Simulation summary

Compound, Space group, Theory, Result
SrLa2Pd4Ge4, "Immm, no. 71", r²SCAN, size of the La NMR quadrupolar coupling C_Q 21.7 MHz; highest NQR transition frequency for La 4.40 MHz
RbTiSbO4, "P2_1/m, no. 11", r²SCAN, size of the Ti NMR quadrupolar coupling C_Q 7.03 MHz; highest NQR transition frequency for Ti 1.48 MHz; zz component of the Sb electric-field-gradient tensor in its principal axis system -33.4 ×10²¹ V/m²; η_Q(Sb) 0.15; size of the Sb NMR quadrupolar coupling C_Q 439 MHz; highest NQR transition frequency for Sb 131 MHz
CsSrAcBr6, P-31c, r2SCAN+rVV10, size of the Br NMR quadrupolar coupling C_Q 33.6 MHz; highest NQR transition frequency for Br 17.9 MHz
Li2AlF5, "Cmcm, no. 63", r²SCAN, size of the Al NMR quadrupolar coupling C_Q 5.40 MHz; highest NQR transition frequency for Al 1.61 MHz
Sc2Mg3Co2, "Cmmm, no. 65", r²SCAN, size of the Co NMR quadrupolar coupling C_Q 36.5 MHz; highest NQR transition frequency for Co 7.69 MHz
HfTi2Sn, "P4/mmm, no. 123", r²SCAN, size of the Ti NMR quadrupolar coupling C_Q 34.0 MHz; highest NQR transition frequency for Ti 7.28 MHz; zz component of the Sn electric-field-gradient tensor in its principal axis system 2.18 ×10²¹ V/m²; η_Q(Sn) 0.00
C6H12BNO6, "C222_1, no. 20", r2SCAN+rVV10, size of the N NMR quadrupolar coupling C_Q 0.079 MHz; highest NQR transition frequency for N 0.079 MHz
Ca2Ni6BP, R-3m, r²SCAN, size of the Ni NMR quadrupolar coupling C_Q 4.09 MHz; highest NQR transition frequency for Ni 2.05 MHz; zz component of the B electric-field-gradient tensor in its principal axis system 0.51 ×10²¹ V/m²; η_Q(B) 0.00; size of the B NMR quadrupolar coupling C_Q 0.503 MHz; highest NQR transition frequency for B 0.251 MHz